Calculated properties

- amorphous hafnium lanthanum aluminum oxide (Hf0.56La0.23Al0.21O1.78): r²SCAN+rVV10 (remark: a learned potential made the glass) κ_min (Cahill-Pohl, 300 K) 0.90 W/mK, high-temperature limit of the Cahill-Pohl minimum thermal conductivity 1.0 W/mK, longitudinal sound velocity 4.84 km s⁻¹, shear wave velocity 2.55 km s⁻¹
- amorphous Si29B9.4Mg4.3O18.9N38.4: r²SCAN+rVV10 (remark: a learned potential made the glass) longitudinal sound velocity 8.65 km s⁻¹, shear wave velocity 5.03 km s⁻¹
- amorphous (Zr0.41Hf0.37Ge0.22)O2: r²SCAN+rVV10 (remark: a learned potential made the glass) electronic contribution to the dielectric constant 4.21, ε(0) 18.6
- amorphous Zr-Ni-Al (26 at.% Ni and 7 at.% Al, balance Zr): DFT (r2SCAN) (remark: a learned potential made the glass) Kubo-Greenwood resistivity at 300 K 169 micro-ohm cm